formula & case & functional & result \\
\hline
SnPtS4 (tin platinum sulfide) & isolated sheet, biaxial strain ε∥ = +2.4% & PW91 & computed band gap Eg 1.36 eV \\
rock-salt titanium nitride & +3.6% shear, axes [110] and [001] & MEAM (force field) & strain energy per atom 5.812 meV per atom; τ 5.400 GPa \\